Calculated properties

r2SCAN run on NaAlGe(001) slab (P4/nmm, no. 129), terminated by Na over Ge finished: outward shift δz of outer Na atoms with respect to mid-slab = -0.06 Å
HSE06 run on ordered Hf₀.₅Zr₀.₅O₂ (P-1, no. 2), vacancy on the oxygen sublattice (VO), site 2i at 0.43 0.17 0.34 (remark: further charges may be stable) finished: E(+/2+) - E_VBM = 3.63 eV, E_CBM - E(+/2+) = 1.80 eV, E(0/+) - E_VBM = 4.11 eV, E_CBM - E(0/+) = 1.32 eV
HSE06 run on Gd₂IrO₆(001) slab (P2₁2₁2₁, no. 19), terminated by O over O, O and Ir, from the bulk band edges finished: VBM depth below vacuum = 7.70 eV
r2SCAN+rVV10 with HSE06 band edges run on AgIn₂SbTe₂ (Cmc2₁, no. 36), antisite tellurium on the antimony sublattice (TeSb), in the growth that favours it most (remark: further charges may be stable) finished: defect formation energy ΔHD,q (q = +1, EF = EV) = -0.29 eV, defect formation energy ΔHD,q (q = -1, EF = EV) = 0.55 eV
r2SCAN run on LaSiAs₃(010) slab (Pna2₁, no. 33), terminated by As over Si₂As finished: outward shift δz of outer As atoms with respect to mid-slab = 0.18 Å
r2SCAN+rVV10 with HSE06 band edges run on BeCdSn₂As₄ (I-4, no. 82), aluminum atom occupying a beryllium lattice site (AlBe) (remark: further charges may be stable) finished: E(0/+) - E_VBM = 0.83 eV, E_CBM - E(0/+) = 0.01 eV
r2SCAN with HSE06 band edges run on Cu₂ZnSnSeS₃ (P1, no. 1) finished: p-type doping limit above the VBM = 0.13 eV, n-type doping limit below the CBM = 0.45 eV
r2SCAN with HSE06 band edges run on olivine-type Mg₂SiS₄ (Pnma, no. 62), antisite silicon on the sulfur sublattice (SiS), site 8d at 0.17 0.52 0.25, in the growth that favours it most (remark: further charges may be stable) finished: defect formation energy ΔHD,q (q = -2, EF = EV) = 9.58 eV
r2SCAN+rVV10 with HSE06 band edges run on ordered CdGe₀.₅Si₀.₅As₂ (I-4, no. 82), antisite germanium on the cadmium sublattice (GeCd), site 2a at 0 0 0, in the growth that favours it most finished: energy of defect formation with the Fermi level at the gap centre = 1.22 eV
r2SCAN run on Gd₁₁Y₅O₂₄(001) slab (C2, no. 5), terminated by GdO₃ over GdY, from the bulk band edges finished: electron affinity (EA) = 0.71 eV
r2SCAN with HSE06 band edges run on SrCa3Ge2 (Pmc21), B on Ge's site, site 2a at 0 0.36 0.76 finished: PL band width W(300 K) for hole capture by the -1 state = 0.23 eV
PBE0 run on wurtzite beryllium monoxide (P6₃mc, no. 186), oxygen divacancy (VO–VO) (remark: v_O–v_O(+4) may not be converged) finished: complex binding energy (energy released on pairing) for V_O (q = +2) + V_O (q = +2) → (V_O-V_O) (q = +4) = -2.25 eV